Within MACE-MPA-0 (machine-learned potential), Ga3PAsBi (Imm2) is found to have a bulk modulus B of 56 GPa.
ZnMn2Se4 (Fd-3m) was studied in PBEsol, where its near-Fermi-level density of states (DOS, window half-width ≈ 0.4 eV) equals 0.557 states/eV per atom, its spin polarization around the Fermi energy equals 18.11 % and its maximum atom-resolved spin moment equals 3.531 Bohr magnetons.